Crystal, Symmetry, Case, Method, Remark, Result
InBNSb, #8, -, r2SCAN+rVV10, -, D(E) averaged from about 0.2 eV below to about 0.2 eV above E_F 0.320 states/eV per atom; mean carrier speed at the Fermi energy 7.052 10⁵ m/s
Mn2PdNi5, Pmmm, -, PBEsol, -, D(E) averaged from about 0.2 eV below to about 0.2 eV above E_F 1.087 states/eV per atom; spin polarization P close to the Fermi level 8.30 %; largest atomic spin magnetic moment 3.212 μ_B
In3Ga, Fm-3m, -, PBEsol, "doubtful: the k-mesh, or the interpolation on it, may be too coarse", D(E) averaged from about 0.2 eV below to about 0.2 eV above E_F 0.475 states/eV per atom; mean carrier speed at the Fermi energy 9.238 10⁵ m/s
PdAuAgBi, #166, P = 10 GPa, r2SCAN, -, D(E) averaged from about 0.2 eV below to about 0.2 eV above E_F 0.268 states/eV per atom
Cr3MoN2, #44, -, r2SCAN, -, D(E) averaged from about 0.2 eV below to about 0.2 eV above E_F 0.697 states/eV per atom
In2CuSn, #12, -, r2SCAN+D3(BJ), -, D(E) averaged from about 0.2 eV below to about 0.2 eV above E_F 0.367 states/eV per atom; mean carrier speed at the Fermi energy 11.71 10⁵ m/s
TiSeS, -, sheet, PBEsol, doubtful, D(E) averaged from about 0.2 eV below to about 0.2 eV above E_F 0.197 states/eV per atom
B20 CoGe, #198, -, SCAN, -, D(E) averaged from about 0.2 eV below to about 0.2 eV above E_F 0.228 states/eV per atom; spin polarization P close to the Fermi level 35.70 %; largest atomic spin magnetic moment 1.076 μ_B